crystal, symmetry, method, magnetic moment [μB per atom]
NiMnI4, "Imma, #74", r2SCAN+U, 0.00